HSE12s predicts that the CaCuTe3Y (010) surface (space group P21/m) (6.3 Å thick) has an electron affinity χ of 3.7 eV.
r²SCAN gives the (010) surface of InGa3N3As (space group Cm) (8.7 Å film) an electron affinity χ of 4.5 eV.
Experimentally, CdS (P63mc) has an electron affinity of 4.5 eV (n-type). HSE06 predicts that the (001) surface of CdS (space group P42/mnm) (10.4 Å film) has an electron affinity χ of 3.9 eV.
PBEsol predicts that the CrF8Sc2 (110) surface (space group C2/m) (15.3 Å thick) has an electron affinity χ of 4.8 eV.
HSE06 predicts that the AsNiO4 (110) surface (space group I41md) (13.2 Å thick) has an electron affinity χ of 7.3 eV.
HSE06 predicts that the (11-20) surface of Ga5NP3As (space group R3m) (7.5 Å film) has an electron affinity χ of 3.8 eV.
MVS gives the As2B4PSb (11-20) surface (space group R3m) (8.5 Å thick) an electron affinity χ of 4.7 eV.
HISS predicts that the CsGaSe2 (001) surface (space group C2/c) (11.3 Å thick) has an electron affinity χ of 2.3 eV.
r2SCAN+rVV10 predicts that the AgAlCd2O4 (100) surface (space group I-42m) (7.6 Å thick) has an electron affinity χ of 6.1 eV.
LDA gives the (100) surface of Ga4GeSb2Te (space group I-42m) (12.1 Å film) an electron affinity χ of 4.0 eV.
optB88-vdW gives the GaInNa2Se4 (100) surface (space group I-4) (13.4 Å thick) an electron affinity χ of 4.3 eV.
MS1 predicts that the O3PtSr (10-11) surface (space group R-3) (9.2 Å thick) has an electron affinity χ of 4.5 eV.
r2SCAN+D3(BJ) gives a two-dimensional crystal of Pt2SSe3 (space group P21/m) (N = 2 layers) an electron affinity χ of 4.7 eV.
HSE12 predicts that the F6GaNb (001) surface (space group Fm-3m) (13.4 Å thick) has an electron affinity χ of 4.0 eV.
HSE06 predicts that a (001)-oriented slab of Ca2CdO3 (~10 Å thick ({110} of the parent cubic lattice), outermost Ca replaced by Sr) has an electron affinity χ of 1.1 eV.
SG4 predicts that the (11-20) surface of CdZn2S2Te (space group P3m1) (10.2 Å film) has an electron affinity χ of 3.9 eV.
TASK predicts that the (010) surface of LaBiO2Se (space group P21/m) (8.1 Å film) has an electron affinity χ of 1.0 eV.
MS1 predicts that the (110) surface of magnesium cyanamide (MgCN2) (space group I-42d) (12.6 Å thick) (remark: doubtful: the cells may differ in a second way, such as a distortion that only some of them made, so their differences needn't come from the stated change) has an electron affinity χ of 1.9 eV.
PBEsol predicts that the NaRbS (100) surface (space group P4/nmm) (7.0 Å thick) has an electron affinity χ of 2.0 eV.
HSE06 gives the ErO2Rb (11-20) surface (space group R-3m) (3.4 Å thick) an electron affinity χ of 1.2 eV.
HLE17 predicts that the Cd2MgSSe2 (100) surface (space group Imm2) (12.6 Å thick) has an electron affinity χ of 4.8 eV.
PBEsol predicts that the Br2ORb4 (100) surface (space group I4/mmm) (13.5 Å thick) has an electron affinity χ of 1.7 eV.
HSE06 predicts that the Rb2Se5 (010) surface (space group C2/m) (21.2 Å thick) has an electron affinity χ of 3.1 eV.
r2SCAN+rVV10 predicts that the (10-10) surface of wurtzite LiBr (space group P63mc) (14.3 Å film) has an electron affinity χ of 1.8 eV.